Calculated properties

DFT (r2SCAN) gives an O atom (bonded to 1 In and 2 Ga; 3.54 Å from the defect) at an O vacancy holding one H (charge +1; as H on metal; the missing O was bonded to 2 In, 1 Ga and 1 Zn; nearest metals Ga at 1.8 Å, Zn at 2.0 Å, In at 2.5 Å, In at 3.1 Å and In at 3.7 Å) in reduced-density amorphous InGaZnO4 (ρ = 5.24 g cm⁻³) (remark: such values missed their lab check; a learned potential made the glass) an oxygen-17 quadrupolar coupling C_Q of 5.49 MHz and an EFG tensor asymmetry of 0.08.

LAK on r2SCAN geometries gives an O atom (bonded to 1 In and 3 Ga at 1.86 to 2.17 Å) in amorphous indium-gallium oxide (1:1 In:Ga) (defect-free, quenched sample 2) (remark: such values missed their lab check; a learned potential made the glass) an oxygen-17 quadrupolar coupling C_Q of -3.33 MHz.

HSE06 on r2SCAN geometries gives an O atom (bonded to 2 In and 1 Zn; 2.86 Å from the defect) at an O vacancy (charge +2; the missing O was bonded to 4 In; nearest metals In at 2.1 Å, In at 2.3 Å, In at 2.6 Å, In at 2.7 Å and Zn at 3.0 Å) in amorphous indium-zinc oxide (1:1 In:Zn) (remark: such values missed their lab check; a learned potential made the glass; includes a lasting rearrangement of the glass) an oxygen-17 quadrupolar coupling C_Q of 5.27 MHz.

DFT (r2SCAN) predicts that an O atom (bonded to 2 In, 1 Ga and 1 Zn; 3.55 Å from the defect) at an O vacancy holding one H (charge +1; as H on metal; the missing O was bonded to 3 In; nearest metals In at 2.1 Å, In at 2.1 Å, In at 2.1 Å, Ga at 3.5 Å and In at 3.8 Å) in amorphous In-Ga-Zn-O (In:Ga:Zn = 3:1:1) (remark: such values missed their lab check; a learned potential made the glass) has an oxygen-17 quadrupolar coupling C_Q of 2.67 MHz and an EFG tensor asymmetry of 0.41.

DFT (r2SCAN) gives an O atom (bonded to 4 In; 2.73 Å from the defect) at interstitial H (charge -1; as a hydroxyl; nearest metals Ga at 2.6 Å, In at 2.6 Å, Ga at 2.6 Å, In at 2.7 Å and Ga at 3.1 Å) in amorphous In-Ga-Zn-O (In:Ga:Zn = 2:2:1) (remark: such values missed their lab check; a learned potential made the glass; it may ionize in a larger cell; metals trap two of the electrons, and in HSE06 such forms are almost never as stable as charge +1) an oxygen-17 quadrupolar coupling C_Q of -2.27 MHz and an EFG tensor asymmetry of 0.65.

HSE06 on r2SCAN geometries predicts that an O atom (bonded to 1 In and 2 Zn; 3.43 Å from the defect) at an O vacancy (charge 0; the missing O was bonded to 1 In, 1 Ga and 2 Zn; nearest metals Ga at 1.7 Å, In at 1.9 Å, Zn at 2.4 Å, Zn at 2.9 Å and Zn at 2.9 Å) in amorphous In-Ga-Zn oxide (In:Ga:Zn = 3:1:2) (remark: such values missed their lab check; a learned potential made the glass; includes a lasting rearrangement of the glass) has an oxygen-17 quadrupolar coupling C_Q of 5.12 MHz.

DFT (r2SCAN) predicts that an O atom (bonded to 2 In and 1 Ga; 3.15 Å from the defect) at an O vacancy (charge 0; the missing O was bonded to 2 In and 2 Ga; nearest metals Ga at 1.5 Å, In at 1.9 Å, In at 2.3 Å, Ga at 2.5 Å and Ga at 3.4 Å) in amorphous In-Ga oxide (In:Ga = 1:2) (remark: such values missed their lab check; a learned potential made the glass) has an oxygen-17 quadrupolar coupling C_Q of 4.20 MHz and an EFG tensor asymmetry of 0.55.

DFT (r2SCAN) gives an O atom (bonded to 4 In at 2.06 to 2.34 Å) in amorphous In2O3 (defect-free, quenched sample 3) (remark: such values missed their lab check; a learned potential made the glass) an oxygen-17 quadrupolar coupling C_Q of 2.75 MHz and an EFG tensor asymmetry of 0.56.

DFT (r2SCAN) predicts that an O atom (bonded to 2 In and 1 Ga; 3.17 Å from the defect) at an O vacancy (charge +2; the missing O was bonded to 2 In and 2 Zn; nearest metals Zn at 1.8 Å, Zn at 2.1 Å, In at 2.3 Å, In at 2.7 Å and Ga at 3.3 Å) in amorphous In-Ga-Zn-O (In:Ga:Zn = 2:1:1) (remark: such values missed their lab check; a learned potential made the glass; includes a lasting rearrangement of the glass) has an oxygen-17 quadrupolar coupling C_Q of 4.32 MHz and an EFG tensor asymmetry of 0.41.

HSE06 on r2SCAN geometries predicts that an O atom (bonded to 2 In and 2 Zn; 3.64 Å from the defect) at an O vacancy (charge +2; the missing O was bonded to 2 In and 1 Zn; nearest metals In at 2.1 Å, In at 2.4 Å, Zn at 2.7 Å, Ga at 3.1 Å and Zn at 3.4 Å) in amorphous In-Ga-Zn oxide (In:Ga:Zn = 2:1:2) (remark: such values missed their lab check; a learned potential made the glass; the sign means little, as η is near 1) has an oxygen-17 quadrupolar coupling C_Q of 2.86 MHz.

DFT (r2SCAN) gives an O atom (bonded to 2 In and 2 Zn; 2.63 Å from the defect) at an O vacancy (charge 0; the missing O was bonded to 2 Ga and 1 Zn; nearest metals Ga at 1.4 Å, Ga at 1.4 Å, Zn at 2.1 Å, In at 3.1 Å and Zn at 3.2 Å) in amorphous In-Ga-Zn-O (In:Ga:Zn = 1:1:2) (remark: such values missed their lab check; a learned potential made the glass) an oxygen-17 quadrupolar coupling C_Q of 1.96 MHz and an EFG tensor asymmetry of 0.58.

DFT (r2SCAN) predicts that an O atom (bonded to 3 In and 1 Ga; 3.95 Å from the defect) at an O vacancy (charge +2; the missing O was bonded to 2 In and 2 Ga; nearest metals Ga at 2.2 Å, In at 2.6 Å, In at 2.7 Å, Ga at 2.7 Å and Ga at 3.4 Å) in amorphous indium-gallium oxide (2:1 In:Ga) (remark: such values missed their lab check; a learned potential made the glass) has an oxygen-17 quadrupolar coupling C_Q of -2.65 MHz and an EFG tensor asymmetry of 0.22.